First-principles data

Calculations on PdPt2AgO6 [Cmmm] with r²SCAN yield a mean distance from Pd to its 4 nearest neighbours of 1.992 Å.